Relaxed structures from a DFT study of randomly placed Ir atoms on Rh sites in Rh (Fm-3m); 5.8 per 100 lattice sites

They can include metastable forms, forms that only their symmetry keeps from distorting, and reference structures, such as a clean host or a free molecule. Many lattices were held, and may come from another functional. Learned potentials proposed many of the starting structures, and made any amorphous part.

A periodic cell (12 Ir and 196 Rh atoms), relaxed in PBEsol with the lattice free:
208
Lattice="3.7815 -9.4436 9.4419 3.7784 -7.5587 -11.3327 13.2292 5.6668 0.003" pbc="T T T"
Rh 5.666 -7.557 -9.441
Rh 7.559 -5.675 -9.444
Rh 11.34 -5.671 -9.443
Rh 9.446 -3.78 -9.442
Rh 13.228 -3.78 -9.446
Rh 17.009 -3.782 -9.441
Rh 15.115 -1.896 -9.443
Rh 5.666 -9.445 -7.56
Rh 9.451 -9.447 -7.553
Rh 3.777 -7.561 -7.557
Rh 7.559 -7.566 -7.553
Rh 11.337 -7.55 -7.552
Rh 5.667 -5.667 -7.557
Rh 9.444 -5.676 -7.551
Rh 13.231 -5.671 -7.554
Rh 17.009 -5.667 -7.554
Ir 7.557 -3.781 -7.553
Rh 11.343 -3.777 -7.55
Rh 15.116 -3.784 -7.554
Rh 15.119 -0.004 -7.557
Rh 13.236 -1.893 -7.547
Rh 5.669 -11.333 -5.665
Rh 9.446 -11.343 -5.669
Rh 7.558 -9.445 -5.662
Rh 11.338 -9.446 -5.669
Rh 5.664 -7.558 -5.661
Ir 9.445 -7.556 -5.664
Rh 13.234 -7.552 -5.662
Rh 17.008 -7.558 -5.666
Rh 3.776 -5.668 -5.663
Rh 7.561 -5.669 -5.669
Rh 11.335 -5.67 -5.664
Rh 15.119 -5.67 -5.667
Rh 1.889 -3.78 -5.663
Rh 5.669 -3.779 -5.668
Rh 9.448 -3.772 -5.666
Rh 13.23 -3.78 -5.664
Rh 17.011 -3.781 -5.662
Rh 7.557 -1.891 -5.666
Rh 11.339 -1.891 -5.666
Rh 15.12 -1.886 -5.662
Rh 13.231 -0.001 -5.661
Rh 9.447 -13.224 -3.778
Rh 7.555 -11.336 -3.778
Rh 11.341 -11.336 -3.781
Rh 15.122 -11.337 -3.778
Ir 5.669 -9.448 -3.775
Rh 9.456 -9.444 -3.78
Rh 13.229 -9.45 -3.781
Rh 17.009 -9.45 -3.774
Rh 3.781 -7.557 -3.778
Rh 7.56 -7.563 -3.778
Rh 11.336 -7.553 -3.781
Rh 15.117 -7.558 -3.783
Rh 18.898 -7.564 -3.779
Rh 5.676 -5.662 -3.778
Rh 9.449 -5.674 -3.777
Rh 13.228 -5.667 -3.777
Rh 17.012 -5.667 -3.777
Rh 3.776 -3.78 -3.776
Rh 7.56 -3.776 -3.766
Rh 11.342 -3.779 -3.772
Rh 15.113 -3.786 -3.778
Rh 5.671 -1.889 -3.773
Rh 9.448 -1.89 -3.766
Rh 13.233 -1.888 -3.775
Rh 7.561 0 -3.773
Rh 11.333 -0.002 -3.777
Ir 15.117 0 -3.78
Rh 13.229 1.887 -3.775
Rh 9.45 -15.114 -1.892
Rh 7.559 -13.225 -1.892
Rh 11.339 -13.224 -1.894
Rh 15.124 -13.222 -1.891
Rh 5.669 -11.333 -1.893
Rh 9.451 -11.336 -1.887
Rh 13.221 -11.334 -1.889
Ir 17.011 -11.335 -1.887
Rh 7.557 -9.45 -1.892
Rh 11.339 -9.446 -1.887
Rh 15.124 -9.447 -1.886
Rh 18.898 -9.449 -1.888
Rh 5.671 -7.56 -1.889
Rh 9.452 -7.558 -1.881
Rh 13.233 -7.555 -1.885
Rh 17.006 -7.552 -1.886
Rh 3.774 -5.668 -1.89
Rh 7.559 -5.675 -1.888
Rh 11.339 -5.664 -1.887
Rh 15.118 -5.672 -1.885
Rh 1.887 -3.785 -1.889
Rh 5.671 -3.775 -1.889
Rh 9.45 -3.776 -1.886
Rh 13.233 -3.779 -1.887
Rh 17.012 -3.779 -1.89
Rh 3.771 -1.89 -1.889
Ir 7.558 -1.888 -1.886
Rh 11.346 -1.89 -1.886
Rh 15.12 -1.885 -1.887
Rh 5.672 -0.004 -1.888
Rh 9.447 -0.001 -1.888
Rh 13.234 -0.001 -1.886
Rh 11.338 1.889 -1.888
Rh 13.23 3.78 -1.886
Rh 7.559 -15.115 -0.002
Rh 9.449 -13.224 0
Rh 7.552 -11.336 -0.001
Ir 11.337 -11.337 0.002
Rh 15.126 -11.342 0
Rh 5.672 -9.442 0.004
Rh 9.452 -9.45 -0.001
Rh 13.229 -9.445 0
Rh 17.007 -9.446 -0.003
Rh 3.777 -7.553 0.001
Rh 7.56 -7.555 0.001
Ir 15.122 -7.555 0.003
Rh 18.906 -7.559 0.002
Rh 11.333 -7.549 -0.001
Rh 5.676 -5.666 -0.001
Rh 9.448 -5.669 0
Rh 13.233 -5.668 0.001
Rh 17.009 -5.669 0.002
Rh 3.775 -3.781 -0.001
Rh 7.558 -3.775 -0.008
Rh 11.34 -3.778 0
Rh 15.121 -3.779 0.002
Rh 1.89 -1.881 0.001
Rh 5.671 -1.889 -0.002
Rh 9.446 -1.885 0
Rh 13.232 -1.887 0.003
Rh 0.005 0 -0.001
Rh 3.778 -0.004 0.001
Rh 7.56 0 -0.002
Rh 11.334 0.001 0.002
Ir 15.12 -0.001 0.01
Rh 5.669 1.885 0
Rh 9.449 1.885 0
Rh 13.232 1.886 0.002
Rh 11.337 3.78 0.002
Rh 7.552 -13.225 1.888
Rh 5.67 -11.333 1.885
Rh 9.444 -11.337 1.886
Ir 13.228 -11.336 1.89
Rh 7.558 -9.444 1.887
Rh 11.342 -9.44 1.889
Rh 15.119 -9.444 1.886
Rh 5.67 -7.554 1.887
Rh 9.449 -7.556 1.888
Rh 17.009 -7.555 1.887
Rh 13.233 -7.549 1.886
Rh 3.779 -5.666 1.885
Rh 7.559 -5.664 1.893
Rh 11.34 -5.665 1.886
Rh 15.121 -5.672 1.888
Rh 1.89 -3.78 1.885
Rh 5.672 -3.777 1.892
Rh 9.448 -3.777 1.885
Rh 13.23 -3.778 1.889
Rh 17.009 -3.778 1.891
Rh 3.779 -1.888 1.889
Rh 7.561 -1.89 1.896
Rh 11.342 -1.887 1.889
Rh 15.121 -1.889 1.887
Rh 5.67 -0.002 1.883
Rh 9.451 0.001 1.892
Rh 13.232 0 1.888
Rh 11.339 1.886 1.889
Rh 7.555 -11.332 3.778
Rh 5.671 -9.444 3.772
Rh 9.45 -9.444 3.776
Rh 13.23 -9.448 3.772
Rh 3.78 -7.557 3.777
Rh 7.561 -7.565 3.777
Rh 11.341 -7.554 3.778
Rh 15.119 -7.556 3.785
Rh 5.673 -5.665 3.777
Rh 9.45 -5.665 3.777
Rh 13.231 -5.668 3.778
Rh 17.009 -5.664 3.78
Rh 3.774 -3.778 3.776
Ir 7.56 -3.778 3.779
Rh 11.345 -3.778 3.778
Rh 15.12 -3.779 3.78
Rh 9.452 -1.892 3.779
Rh 13.233 -1.887 3.779
Rh 11.342 0.001 3.78
Rh 15.12 0 3.785
Rh 5.668 -11.326 5.664
Rh 7.56 -9.446 5.663
Rh 5.67 -7.558 5.665
Rh 9.451 -7.563 5.666
Rh 13.23 -7.555 5.665
Rh 3.782 -5.668 5.663
Rh 7.565 -5.666 5.665
Rh 11.34 -5.664 5.665
Rh 15.12 -5.668 5.668
Ir 9.45 -3.779 5.664
Rh 13.238 -3.776 5.659
Rh 17.008 -3.778 5.665
Rh 11.34 -1.893 5.666
Rh 15.121 -1.886 5.666
Rh 5.671 -9.443 7.553
Rh 3.784 -7.553 7.553
Rh 7.562 -7.559 7.554
Rh 11.341 -7.545 7.554
Rh 9.451 -5.664 7.551
Rh 13.234 -5.661 7.558
Rh 15.121 -3.777 7.558

A periodic cell (12 Ir and 196 Rh atoms), relaxed in PBEsol with the lattice free:
208
Lattice="3.7815 -7.5586 -11.3364 -11.34 3.781 -7.5573 7.5596 11.3389 -3.7804" pbc="T T T"
Rh -3.778 1.891 -20.774
Rh -1.887 3.785 -20.786
Rh 0.002 5.671 -20.783
Rh -5.67 -1.886 -18.895
Rh -3.779 -0.008 -18.893
Rh -1.889 1.893 -18.893
Ir -3.77 3.782 -18.893
Rh 0.006 3.78 -18.893
Rh -1.89 5.67 -18.89
Rh 1.893 5.669 -18.893
Rh 0.002 7.561 -18.894
Rh -5.669 -3.781 -17.002
Rh -7.561 -1.89 -17.003
Rh -3.776 -1.888 -17.003
Rh -5.669 -0.002 -16.994
Rh -1.888 -0.006 -17.006
Rh -3.777 1.893 -17.005
Rh -0.001 1.894 -17.007
Rh 3.776 1.891 -17.004
Ir -1.892 3.782 -17.004
Rh 1.898 3.783 -17.004
Rh 5.673 3.776 -17.005
Rh -3.779 5.668 -17.005
Rh 0.002 5.662 -17.004
Rh 3.781 5.673 -17.006
Rh -1.888 7.57 -17.004
Rh 1.889 7.565 -17.005
Ir 0.002 9.447 -17.005
Rh -1.887 11.332 -17.006
Rh -3.785 -3.778 -15.115
Ir 0 -3.78 -15.116
Rh -5.668 -1.887 -15.113
Rh -1.885 -1.89 -15.115
Rh 1.887 -1.892 -15.118
Rh -7.559 -0.003 -15.112
Rh -3.779 0.002 -15.113
Rh 0.001 0.008 -15.116
Rh 3.781 0.004 -15.125
Rh -5.67 1.894 -15.114
Rh -1.888 1.892 -15.119
Rh 1.886 1.891 -15.116
Ir 5.672 1.891 -15.116
Rh -3.776 3.781 -15.11
Rh 0.001 3.781 -15.115
Rh 3.783 3.779 -15.116
Rh 7.557 3.777 -15.115
Rh -1.889 5.668 -15.118
Rh 1.89 5.671 -15.115
Rh 5.668 5.676 -15.117
Rh -3.778 7.564 -15.115
Rh 0 7.564 -15.119
Rh 3.779 7.56 -15.115
Rh -1.887 9.45 -15.118
Rh 1.89 9.449 -15.119
Rh -0.006 -5.658 -13.229
Rh -1.888 -3.777 -13.228
Rh 1.885 -3.779 -13.228
Rh -3.77 -1.889 -13.225
Rh 0.001 -1.889 -13.229
Rh 3.782 -1.883 -13.223
Rh -5.67 -0.002 -13.226
Rh -1.89 0.002 -13.226
Rh 1.889 0.003 -13.226
Rh 5.67 0.009 -13.225
Rh -7.561 1.899 -13.233
Rh -3.777 1.891 -13.228
Rh -0.002 1.893 -13.225
Rh 3.78 1.887 -13.225
Rh 7.561 1.888 -13.218
Rh -5.662 3.782 -13.224
Rh -1.884 3.781 -13.218
Rh 1.893 3.781 -13.225
Rh 5.672 3.779 -13.228
Rh 9.451 3.782 -13.228
Rh -3.778 5.672 -13.226
Rh 0 5.67 -13.225
Rh 3.781 5.67 -13.228
Rh 7.557 5.671 -13.225
Rh -5.671 7.563 -13.228
Rh -1.889 7.561 -13.225
Rh 1.89 7.56 -13.226
Rh 5.672 7.559 -13.227
Rh 0.001 9.444 -13.22
Rh -3.772 9.451 -13.225
Rh -1.884 11.341 -13.227
Rh 1.891 -5.669 -11.34
Rh 0 -3.78 -11.328
Rh 3.783 -3.786 -11.337
Rh -1.889 -1.89 -11.334
Rh 1.891 -1.887 -11.335
Rh 5.67 -1.887 -11.337
Rh -7.559 0.001 -11.336
Rh -3.779 0.001 -11.339
Rh -0.006 0.002 -11.336
Ir 3.773 0.001 -11.339
Rh -9.446 1.892 -11.337
Rh -5.671 1.891 -11.335
Rh -1.889 1.891 -11.336
Rh 1.89 1.89 -11.335
Rh 5.669 1.886 -11.329
Rh -7.563 3.778 -11.334
Rh -3.779 3.781 -11.337
Rh 0 3.781 -11.335
Rh 3.779 3.787 -11.338
Rh 7.561 3.791 -11.335
Rh -5.668 5.671 -11.339
Rh -1.892 5.673 -11.338
Rh 1.888 5.673 -11.339
Rh 5.669 5.672 -11.335
Rh 9.455 5.67 -11.338
Rh -3.778 7.56 -11.338
Rh 0.001 7.56 -11.337
Rh 3.78 7.561 -11.338
Rh 7.559 7.559 -11.336
Rh -5.671 9.448 -11.339
Rh -1.892 9.451 -11.335
Rh 1.891 9.451 -11.338
Rh -3.778 11.339 -11.339
Rh 0.003 11.343 -11.34
Rh -1.888 13.229 -11.339
Rh 1.892 0 -9.456
Rh 5.664 -0.002 -9.452
Rh 3.779 1.887 -9.451
Rh 1.892 3.781 -9.452
Rh 3.777 5.67 -9.456
Rh -3.779 9.453 -9.451
Rh 3.781 9.451 -9.457
Rh 1.889 -3.781 -9.447
Rh -3.777 -1.89 -9.447
Rh 0.001 -1.889 -9.447
Rh 3.78 -1.886 -9.448
Rh -5.67 0.002 -9.448
Rh -1.89 0 -9.449
Ir -7.557 1.891 -9.444
Rh -3.772 1.889 -9.448
Rh -0.001 1.892 -9.446
Rh -9.45 3.776 -9.441
Rh -5.67 3.777 -9.448
Rh -1.888 3.782 -9.448
Rh 5.668 3.782 -9.449
Rh -7.555 5.678 -9.446
Rh -3.778 5.672 -9.447
Rh -0.001 5.67 -9.449
Rh 7.553 5.671 -9.449
Rh -5.662 7.559 -9.448
Rh -1.889 7.563 -9.448
Rh 1.89 7.56 -9.449
Rh 5.669 7.561 -9.448
Rh -0.002 9.448 -9.448
Rh -1.889 11.341 -9.45
Rh 1.89 11.341 -9.448
Rh 0 13.231 -9.442
Rh -1.889 -1.889 -7.557
Rh 1.891 -1.888 -7.556
Rh -3.779 0.002 -7.561
Rh 0.002 -0.001 -7.554
Rh -5.672 1.892 -7.562
Rh -1.889 1.89 -7.559
Rh 1.891 1.887 -7.556
Rh 5.673 1.892 -7.558
Rh -7.56 3.778 -7.557
Rh -3.779 3.782 -7.567
Rh 0.001 3.78 -7.56
Rh 3.781 3.784 -7.558
Rh -5.666 5.669 -7.561
Rh -1.887 5.669 -7.56
Rh 1.892 5.668 -7.559
Rh 5.668 5.669 -7.557
Rh -3.777 7.561 -7.56
Rh -0.001 7.56 -7.56
Rh 3.779 7.56 -7.556
Rh 7.56 7.559 -7.559
Rh -1.89 9.449 -7.559
Rh 5.669 9.449 -7.559
Rh 1.891 9.452 -7.566
Rh -0.002 11.339 -7.56
Rh 3.78 11.331 -7.558
Rh 3.778 0.003 -7.547
Rh 0.002 -1.888 -5.672
Rh -1.9 0 -5.667
Ir 1.886 -0.002 -5.668
Rh -3.778 1.895 -5.668
Rh 0.001 1.885 -5.677
Rh 3.78 1.881 -5.672
Rh -5.667 3.782 -5.668
Rh -1.896 3.779 -5.669
Rh 1.891 3.788 -5.677
Rh -3.78 5.67 -5.667
Rh -0.007 5.668 -5.673
Ir 3.781 5.662 -5.668
Rh -1.891 7.559 -5.671
Rh 1.893 7.56 -5.668
Rh 5.666 7.558 -5.673
Rh 7.56 9.443 -5.67
Ir 3.775 9.454 -5.667
Rh 5.667 11.337 -5.668
Rh 0.003 0.001 -3.778
Rh -5.667 1.896 -3.781
Rh -1.889 1.894 -3.775
Rh 1.887 1.889 -3.778
Rh 0.007 3.778 -3.779
Rh 3.779 3.781 -3.78
Rh 1.892 5.661 -3.78
Rh 3.78 7.559 -3.791
Rh 5.674 9.449 -3.783
Ir 0 1.895 -1.889
Ir 1.889 3.781 -1.885
Rh -0.001 0.002 -0.003
